Computed values

compound  symmetry  case  theory  average DOS within approximately ±0.2 eV of the Fermi level [states/eV per atom]  degree of spin polarisation around EF [%]  maximum spin magnetic moment on a single atom [μ_B]
VAsSiO  Pmma  on the lattice of CrAsSiO  r2SCAN  0.349  -20.39  1.687